Simulation summary

## Na₄Ca₅Mn₂Te₉ (sodium calcium manganese telluride) in I4/mmm
r2SCAN meta-GGA results
maximum local magnetic moment: 4.18 μB
saturation magnetic polarisation Js: 0.00 T
energy of the lowest non-ferromagnetic order relative to the ferromagnetic state: -208 meV per magnetic atom